rev-vdW-DF2 gives ScBi$_{3}$Se$_{4}$Te$_{2}$ (#8) an average Bi-site bond length (first coordination sphere) of 2.984 Å.